Simulation summary

Q: What does rev-vdW-DF2 give for the band of the Si-Cl stretch of Cl bonded to Si (mixed with the motion of the slab's own bonds; one mode per cell) at the reacting site after the step GaCl3(g) → GaCl2* + Cl* (at two bonded surface atoms (bare Si and bare Si)) on otherwise H-covered Si(110) (1.3 nm² cell) (remark: not checked against measurements; the product may have lower forms)?
A: The IR intensity per cell from the dynamic dipole normal to the surface is 7.0 km/mol.

Task: estimate the RPBE//rev-vdW-DF2 result for O2 on the hfac-covered Ir(111) surface (1.9 hfac nm⁻²) (1.61 nm² cell, hfac: hexafluoroacetylacetonate) (remark: the same calculation in rev-vdW-DF2 missed its lab check on clean surfaces).
Answer: chemisorption or physisorption energy (negative if bound) -0.52 eV

Q: What does HSE06 on r2SCAN geometries give for an In atom (bonded to 6 O; 3.98 Å from the defect) at an O vacancy (charge +2; the missing O was bonded to 2 In, 1 Ga and 1 Zn; nearest metals Ga at 1.6 Å, Zn at 2.1 Å, In at 2.6 Å, In at 2.8 Å and Zn at 3.4 Å) in a-InGaZnO (In:Ga:Zn = 2:1:2) (remark: such values missed their lab check, which had only other elements; a learned potential made the glass)?
A: The ¹¹⁵In nuclear quadrupole coupling constant (C_Q) is -200 MHz.

Q: What does DFT (r2SCAN) give for Au at the Cu(111)/3C-SiC(111) coincidence interface with Si-terminated SiC (site of lowest segregation energy, one solute atom per 0.72 nm², near-coincidence match of 13:9 surface cells, in-plane rotation 13.9°, misfit accommodated by straining SiC -1.4% and -1.4%) (remark: an idealized interface, with no sites tried inside the SiC)?
A: The minimum Au-Si distance from the solute is 2.37 Å, the minimum Au-Cu distance from the solute is 2.59 Å, the net Bader charge of the Au solute is -0.92 e, the Hirshfeld-projected local moment on the Au impurity atom is 0.00 μB and the V_Vor(Au solute) is 13.1 Å³.